| Crystal | Space group | System | Theory | Result |
|---|---|---|---|---|
| ordered Sc2Se1.5Te1.5 | - | neutral Se-site vacancy (6-fold site) in a sheet, 20-atom cell, from the pure elements | MACE-MPA-0 (machine-learned potential) | defect formation energy 3.8 eV |
| VNbO4 (110) surface | I41md, tetragonal | 9.4 Å film | DFT-HSE06 | largest spin moment on one atom 1.450 μB |